1. otherwise hydrogen-terminated Si(110) surface, reaction GeCl3* + H* → GeCl2* + HCl(g) (elimination from an adsorbed fragment; the group's Cl leaves with the other site's H, and its Ge atom bonds to that site) at two bonded surface atoms (Ge-GeCl3 and Ge-H), computational cell spanning 1.25 nm^2: HSE06-D3(BJ)//r²SCAN+rVV10 (remark: its k-points omit Γ, so the gap may be too wide; the saddle may be that of another motion) theoretical E_gap (thin slab, incl. surface states, TS) 1.36 eV
2. β-Si3N4(0001) surface with 6.0 NH2/nm² and 6.0 NH/nm², reaction N-SiH2(NEt2)* + NH3 + NH3 → N-SiH2(NH2)* + HNEt2 + NH3 (co-reactant's ligand exchange; following N-H* + SiH2(NEt2)2 → N-SiH2(NEt2)* + HNEt2; the grafted Si is bonded to one NH of the surface), computational cell spanning 1.50 nm^2: HSE06-D3(BJ)//r²SCAN+rVV10 theoretical initial band gap E_g of the thin slab with its surface states 4.20 eV, highest occupied orbital energy E_HOMO of the unreacted slab (vacuum level at zero) -4.97 eV, pre-reaction slab LUMO (vs. vacuum) -0.77 eV, theoretical HOMO–LUMO gap of the thin slab after reaction (including surface states, any gaseous by-product removed) 4.30 eV, highest occupied level of the slab relative to the vacuum level after the reaction and removal of any gaseous product -5.08 eV, lowest unoccupied energy level of the product slab with respect to vacuum, without any gaseous by-product -0.78 eV